We ran r2SCAN ΔSCF on r2SCAN+rVV10 geometries on a C atom (in a molecule with no bond to the surface; bonded to 3 H and C; one of 2 alike) of intact adsorbed SiH3(NEt2) on SiO$_2$(101) (α-cristobalite, single SiOH: 4.9 nm⁻²) (coverage 0.61 per nm²) (remark: not checked against measurements) and found that its core-level C 1s binding-energy shift (relative to C bonded to 3 H and C in gaseous SiH3(NEt2)) is -0.10 eV, its initial-state part of the C 1s shift (relative to C bonded to 3 H and C in gaseous SiH3(NEt2)) is 0.53 eV and its final-state (screening) part of the C 1s shift (relative to C bonded to 3 H and C in gaseous SiH3(NEt2)) is -0.63 eV.
When a C atom (in C4F4; bonded to F and 2 C) of reacted hexafluorobutadiene (split into C4F4 (on Hf and O) and 2 × F (on Hf)) on bare m-HfO$_2$(001) surface (coverage 0.95 per nm²) is calculated with PBEsol ΔSCF on r2SCAN+rVV10 geometries (remark: not checked against measurements; the surface is metastable, as it has a lower form; other products may be lower; less sure, as electrons probably drifted into a level that the hole pulls down), the core-level C 1s binding-energy shift relative to C bonded to 2 C and F in gaseous C$_4$F$_6$ is -1.02 eV.